Simulation summary

Compound & Space group & System & Theory & Remark & Result \\
\hline
Sr3Mg4Y & P4/mmm & neutral Sr-on-Y antisite, 32-atom cell & HSE06 hybrid DFT & - & density of states within about 0.4 eV of the Fermi level 0.703 states/eV per atom \\
hexagonal HfZr$_5$N$_6$ & P$\bar{6}$m2, no. 187 & - & HSE12 & - & density of states within about 0.4 eV of the Fermi level 0.171 states/eV per atom \\
Pt2PdAl & Fmmm & - & r2SCAN+SOC & - & density of states within about 0.4 eV of the Fermi level 0.541 states/eV per atom \\
HfZr3STe7 & P3m1 & Ti substituting for Hf, 1 in 4 & HISS & - & density of states within about 0.4 eV of the Fermi level 0.110 states/eV per atom \\
trigonal Hf$_2$Ta$_2$CN$_3$ & P$\bar{3}$m1, no. 164 & vanadium-on-Ta substitution, 1-in-8 replacement & optPBE-vdW & - & density of states within about 0.4 eV of the Fermi level 0.339 states/eV per atom \\
A15 Ta$_3$Sn & - & - & rSCAN & - & density of states within about 0.4 eV of the Fermi level 0.970 states/eV per atom \\
trigonal LaSc$_3$Al$_8$ & P3m1, no. 156 & - & optB86b-vdW & - & density of states within about 0.4 eV of the Fermi level 0.594 states/eV per atom \\
orthorhombic MnAuGa$_2$ & Pmma, no. 51 & - & DFT (PBEsol) & - & density of states within about 0.4 eV of the Fermi level 0.503 states/eV per atom; spin polarisation near the Fermi level -14.46 %; largest spin moment on one atom 2.457 μB \\
hexagonal ScZrCu$_4$Ga$_2$ & P$\bar{6}$m2, no. 187 & neutral $\mathrm{Vac_{Cu}}$ (next to 4 Cu, 3 Ga, 3 Sc and 1 Zr), supercell of 32 atoms & SOGGA & - & density of states within about 0.4 eV of the Fermi level 0.498 states/eV per atom \\
hexagonal AuCu$_3$ & P6$_3$/mmc, no. 194 & neutral $\mathrm{Cu_{Au}}$, supercell of 24 atoms & DFT (PBEsol) & doubtful & density of states within about 0.4 eV of the Fermi level 0.333 states/eV per atom \\
monoclinic ZnCu$_4$ & C2/m, no. 12 & - & HSE06 hybrid DFT & - & density of states within about 0.4 eV of the Fermi level 0.215 states/eV per atom \\
1T-ZrTe$_2$ & P$\bar{3}$m1, no. 164 & - & rVV10 & - & density of states within about 0.4 eV of the Fermi level 0.319 states/eV per atom \\
SrAuP & P-6m2 & Ca substituting for Sr (site 1 of 2), 1 in 12 & r2SCAN meta-GGA & - & density of states within about 0.4 eV of the Fermi level 0.168 states/eV per atom \\
trigonal PdAu$_3$In$_3$Sn$_3$ & P3m1, no. 156 & neutral $\mathrm{Au_{In}}$ (next to 4 Au, 3 In and 3 Sn), supercell of 30 atoms & r2SCAN meta-GGA & - & density of states within about 0.4 eV of the Fermi level 0.322 states/eV per atom \\
tetragonal YZnGa$_5$ & P4/mmm, no. 123 & $\mathrm{Sn_{Ga}}$ (11-fold site), 1-in-20 replacement & WC & - & density of states within about 0.4 eV of the Fermi level 0.365 states/eV per atom \\
hexagonal HfRhSn & P$\bar{6}$2c, no. 190 & neutral $\mathrm{Sn_{Rh}}$ (9-fold site), supercell of 36 atoms & r2SCAN meta-GGA & - & density of states within about 0.4 eV of the Fermi level 0.440 states/eV per atom \\
Ga3Al3N4As2 & P3m1 & neutral Ga vacancy (next to 4 N), 36-atom cell & HSEsol & - & density of states within about 0.4 eV of the Fermi level 0.077 states/eV per atom \\
orthorhombic Hf$_3$Ir$_3$Co$_3$Al$_2$In & Imm2, no. 44 & - & HISS & - & density of states within about 0.4 eV of the Fermi level 0.209 states/eV per atom; spin polarisation near the Fermi level 91.14 %; largest spin moment on one atom 1.668 μB; energy of mixing from HfIrCoAl and HfIrCoIn in the F-43m structure 3.968 meV/atom \\
La2Ni4GeP3 & Cmm2 & Sb substituting for P (site 3 of 3), 1 in 9 & DFT-LDA & - & density of states within about 0.4 eV of the Fermi level 0.485 states/eV per atom \\
tetragonal ScTi$_2$Ir$_9$ & P4/mmm, no. 123 & - & DFT (PBEsol) & - & density of states within about 0.4 eV of the Fermi level 0.831 states/eV per atom \\
triclinic Ca$_3$PtZn$_3$ & P$\bar{1}$, no. 2 & $\mathrm{Hg_{Zn}}$ (9-fold site), 1-in-12 replacement & BEEF-vdW & - & density of states within about 0.4 eV of the Fermi level 0.608 states/eV per atom \\
rhombohedral In$_3$Te$_4$ & R$\bar{3}$m, no. 166 & - & optPBE-vdW & - & density of states within about 0.4 eV of the Fermi level 0.300 states/eV per atom \\
triclinic Ag$_7$Al & P$\bar{1}$, no. 2 & - & r2SCAN+rVV10 & - & density of states within about 0.4 eV of the Fermi level 0.261 states/eV per atom \\
Cu3Au-type TiPt$_3$ & - & $\mathrm{Co_{Ti}}$, 1-in-8 replacement & HSE06 hybrid DFT & doubtful & density of states within about 0.4 eV of the Fermi level 0.238 states/eV per atom \\